| crystal | symmetry | method | remark | highest zone-center phonon [cm-1] |
|---|---|---|---|---|
| CaPdAg₄ | F4̄3m | HISS | without LO-TO splitting | 243 |